tetragonal LiHfGe (P4/nmm) by r2SCAN -> elongation of the equilibrium crystal habit 1, Wulff shape flatness 1.05, fraction of the Wulff shape covered by the predominant {hkl} family 44.9 %, ⟨γ⟩_Wulff 1.14 J/m^2, energy of formation for a particle 5 nanometres in size -0.419 eV atom⁻¹, sphericity Ψ of the equilibrium particle shape 0.90
chalcopyrite ZnSnP₂ (I4̄2d) by r²SCAN+rVV10 -> elongation of the equilibrium crystal habit 1.06, Wulff shape flatness 1, fraction of the Wulff shape covered by the predominant {hkl} family 34 %, ⟨γ⟩_Wulff 1.00 J/m^2, energy of formation for a particle 5 nanometres in size -0.093 eV atom⁻¹, sphericity Ψ of the equilibrium particle shape 0.97
tetragonal La₂InBi₄ (P4̄m2) by r²SCAN+rVV10 -> elongation of the equilibrium crystal habit 1.01, Wulff shape flatness 1, ⟨γ⟩_Wulff 0.73 J/m^2, energy of formation for a particle 5 nanometres in size -0.565 eV atom⁻¹, sphericity Ψ of the equilibrium particle shape 0.97
tetragonal In₄Sb₃As (I4̄2m) by r²SCAN+rVV10 -> elongation of the equilibrium crystal habit 1, Wulff shape flatness 1, fraction of the Wulff shape covered by the predominant {hkl} family 59 %, ⟨γ⟩_Wulff 0.589 J/m^2, energy of formation for a particle 5 nanometres in size -0.076 eV atom⁻¹, sphericity Ψ of the equilibrium particle shape 0.93